Compound; System; Functional; Remark; Result
monoclinic HfO2(-111) hydroxylated to 2.3 bridged and 2.3 terminal OH groups/nm²; "surface O atom (bonded to 3 Hf, and to Hf of the adsorbate; 1.0 Å below the adsorbate-free surface's top heavy atom) beside the adsorbed product of the step O-H* + O-Hf(OtBu)3* → (O)2Hf(OtBu)2* + tBuOH (earlier: Hf(OtBu)4 binds at O-H and loses OtBu as tBuOH), at a coverage of 0.76/nm²"; PBEsol ΔSCF on r²SCAN+rVV10 geometries; "its lab check passed, but had no case like this; the product may have lower forms"; "core-level O 1s binding energy (from the vacuum level of the adsorbate-free surface, calibrated to one measured line) 535.46 eV; core-level O 1s binding-energy shift (relative to the substrate's own line) 0.11 eV"
hexagonal La2O3(0001) hydroxylated to 10.0 OH groups/nm²; "surface O atom (bonded to H and 2 La, and to Zr of the adsorbate; donating an H bond to O; 0.1 Å below the adsorbate-free surface's top heavy atom) beside the adsorbed product of the step O-H* + O-Zr(C5H5)(NMe2)2* → (O)2Zr(C5H5)(NMe2)* + HNMe2 (earlier: ZrCp(NMe2)3 binds at O-H and loses NMe2 as HNMe2), at a coverage of 0.83/nm²"; HSE06 ΔSCF on r²SCAN+rVV10 geometries; "its lab check passed, but had no case like this; one of several forms of this termination; the surface is metastable, as it has a lower form; the product may have lower forms; a little less sure, as it converged slowly"; core-level O 1s binding energy (from the vacuum level of the adsorbate-free surface, calibrated to one measured line) 534.62 eV
(0001) face of wurtzite-structure ZnO after hydroxylation, carrying 5.6 OH bridges per nm²; "surface O atom (bonded to 2 Zn, and to Sn of the adsorbate; 0.2 Å above the adsorbate-free surface's top heavy atom) beside the adsorbed product of the step O-H* + SnMe(NMe2)3 → O-SnMe(NMe2)2* + HNMe2, at a coverage of 0.92/nm²"; HSE06 ΔSCF on r²SCAN+rVV10 geometries; "its lab check passed, but had no case like this; the slab has an unscreened polarization field; the slab's own field lowers the top's lines by roughly 0.2 eV against the substrate's; the product may have lower forms"; "core-level O 1s binding energy (from the vacuum level of the adsorbate-free surface, calibrated to one measured line) 532.24 eV; core-level O 1s binding-energy shift (relative to the substrate's own line) -0.88 eV"
hydroxylated α-cristobalite SiO2(101) (single silanols, 4.9 OH/nm²); "surface O atom (bonded to Si, and to V of the adsorbate; 0.4 Å below the adsorbate-free surface's top heavy atom) beside the adsorbed product of the step O-H* + VCl4 → O-VCl3* + HCl, at a coverage of 0.61/nm²"; r²SCAN ΔSCF on r²SCAN+rVV10 geometries; "its lab check passed, but had no case like this; the product may have lower forms"; "core-level O 1s binding energy (from the vacuum level of the adsorbate-free surface, calibrated to one measured line) 537.54 eV; core-level O 1s binding-energy shift (relative to the substrate's own line) -0.43 eV; initial-state part of the O 1s shift (relative to the substrate's own line) 0.71 eV; final-state (screening) part of the O 1s shift (relative to the substrate's own line) -1.14 eV"
bare Co(0001) slab; O atom (bonded to 3 Co of the surface) of the adsorbed product of the step OMe* → O* + CH3* (earlier: OMe is adsorbed alone), at a coverage of 1.19/nm²; r²SCAN ΔSCF on r²SCAN+rVV10 geometries; the product may have lower forms; core-level O 1s binding energy (from the Fermi level, calibrated to one measured line) 529.12 eV
TiO2(101) (anatase, clean surface); "surface O atom (bonded to 2 Ti, and to Al of the adsorbate; level with the adsorbate-free surface's top heavy atom) beside intact adsorbed AlEt3, at a coverage of 0.86/nm²"; r²SCAN ΔSCF on r²SCAN+rVV10 geometries; "its lab check passed, but had no case like this; at best metastable, as a reacted form is lower"; "core-level O 1s binding energy (from the vacuum level of the adsorbate-free surface, calibrated to one measured line) 535.87 eV; core-level O 1s binding-energy shift (relative to the substrate's own line) 0.29 eV; initial-state part of the O 1s shift (relative to the substrate's own line) -0.10 eV; final-state (screening) part of the O 1s shift (relative to the substrate's own line) 0.39 eV"
amorphous Ta2O5 with 4.7 OH per nm²; "O atom (in C7H12HfNO; bonded to H and Hf, and to Ta of the surface) of the adsorbed product of the step O-Hf(C5H5)(NMe2)2* + H2O → O-Hf(C5H5)(NMe2)(OH)* + HNMe2 (earlier: HfCp(NMe2)3 binds at O-H and loses NMe2 as HNMe2), coverage 0.79 per nm²"; HSE06 ΔSCF on r²SCAN+rVV10 geometries; "its lab check passed, but had no case like this; one small patch, and a learned potential made the glass; the surface is metastable, as it has a lower form; the product may have lower forms"; "core-level O 1s binding energy (from the vacuum level of the adsorbate-free surface, calibrated to one measured line) 536.80 eV; core-level O 1s binding-energy shift (relative to the substrate's own line) 1.48 eV"